First-principles data

At the r2SCAN level, ZnNi6Mn (space group P4/mmm) shows an rms group velocity of electrons at the Fermi energy of 4.75 10⁵ m/s, an intraband plasma frequency for a-axis polarisation of 5.44 eV, a Drude plasma frequency for E ∥ b of 5.44 eV and a plasma frequency along the c axis of 5.69 eV.

According to r2SCAN, an InPd4Sb(114) slab (space group Pnma) has a work function of 4.62 eV.

According to r2SCAN, ZnCd2Te3 (space group Cc) has a r2SCAN electronic dielectric constant of 7.68.

At the r2SCAN level, the (041) surface of Y2CoSn6 (space group Cmmm) (no spin) shows a surface energy σ of 0.89 J m-2.

At the r2SCAN level, spinel Ni3S4 shows a largest atomic magnetic moment of 0.52 μ_B, a spontaneous magnetization of 0.03 T and a spin polarization ratio at the Fermi energy (absolute value) of 61 %.

According to r2SCAN+rVV10, In2AuNi (space group Fm-3m) has a bulk elastic modulus of 119 GPa.

According to r2SCAN, the (0001) surface of Ca4Ta2O9 (space group P-3c1) has an electron affinity (semilocal DFT) of -1.30 eV and a semilocal IP of 3.81 eV.

According to r2SCAN+rVV10, Cu5S4 (space group I-42m) has a magnetic moment of 0.00 Bohr magnetons per atom.

According to r2SCAN+rVV10, Ho2MgTe4 (space group Fd-3m) has a bulk elastic modulus of 46 GPa.

According to r2SCAN+rVV10, against HSE06's band edges, selenium-site antimony (Sb_Se) in Cd2Mg2TeSe3 (space group C2) has an acceptor charge transition level referenced to the VBM of 1.44 eV, a depth of the deepest CTL from the closest band edge of 0.95 eV, a defect PL peak position of 0.58 eV and a classical barrier for nonradiative carrier capture of 0.22 eV.

At the a calculation of effective masses (r2SCAN on HSE06's structure, without spin-orbit coupling) level, Mg2Na3SbS6 (space group C2/m) shows a conduction-band density of states effective mass of 1.79 m_0, a DOS effective mass md* for holes of 6.08 m_0, a mean hole effective mass mh* of 1.34 m_0, a minimum CB to CB+1 separation ΔE_min around the CBM of 2.76 eV, a smallest principal value of the conduction-band effective mass tensor of 0.72 m_0 and an electron effective mass in the heaviest direction of 2.17 m_0.

According to r2SCAN+rVV10, against HSE06's band edges, Cu on Cd's site in CdAlAsSe (space group R3m) has a depth of the deepest CTL from the closest band edge of 0.80 eV and an EA − EV for Cu of 0.80 eV.

At the the study of a defect (r2SCAN+rVV10, against HSE06's band edges) level, hydrogen in an interstitial position (H_i) in SnCdAsP (space group I2_12_12_1) shows a defect formation energy for a midgap Fermi level, minimized over the allowed atomic chemical potentials of 1.05 eV.

At the r2SCAN level, Ca2Pd4As3 (space group I-4m2) shows an atomic volume of 19.7 Å^3/atom.

At the r2SCAN+rVV10 level, a Cu2MgSr2(013) slab (space group Immm) shows a work function of 3.01 eV.

At the r2SCAN level, a RuZr7Sr8O24(201) slab (space group P-1) shows a surface energy σ of 1.34 J m-2.

At the a learned potential, on slabs that it relaxed and DFT didn't level, MgHgSi2P4 (space group I-4) shows a Wulff-averaged surface energy from slabs optimized by a machine learning interatomic potential without DFT relaxation of 1.01 J m-2, a Wulff area fraction of the main facet family from slabs relaxed with a machine-learning potential but not with DFT of 54 %, a flatness of the equilibrium crystal shape from slabs relaxed with a machine-learning potential rather than DFT of 1, a Wulff shape elongation (MLIP-relaxed slabs, no DFT relaxation) of 1.02 and a sphericity Ψ of the Wulff construction from slabs optimized with a machine-learned interatomic potential and not with DFT of 0.929.

At the band alignment (HSE06, as a correction to r2SCAN+rVV10) level, a Ga4GeSb2Te(102) slab (space group I-4) (against: water) shows a band-edge margin for hydrogen production at pH 7 with the HSE06 hybrid functional of 0.27 eV, a HSE06 driving force for water oxidation at pH 7 of -0.45 eV and a limiting driving force for water splitting at pH 7 (HSE06) of -0.45 eV.

At the r2SCAN+rVV10 level, HfScSb (space group I4/mmm) shows a magnetic moment of 0.00 Bohr magnetons per atom.

At the r2SCAN+D4 level, HfTaSe4 (space group C2/m) shows a bulk elastic modulus of 35 GPa.

According to r2SCAN, ZrHf3N2 (space group Amm2) has a magnetic moment of 0.00 Bohr magnetons per atom.

According to r2SCAN+rVV10, HfBa4Sb4 (space group P-43n) has a formation energy per atom of -1.17 eV per atom.

According to r2SCAN+rVV10, In6PtBa (space group P4/mmm) has a formation energy per atom of -0.53 eV per atom.

According to the study of adsorption in BEEF-vdW (on RPBE's structures), a CuAl2-type FeGe2(110) slab has a BEEF-vdW error estimate for E_ads(H) of 0.17 eV, a BEEF-vdW error estimate for E_ads(N) of 0.26 eV and a σ_BEEF-vdW(ΔE_ads(H) − ΔE_ads(N)) of 0.35 eV.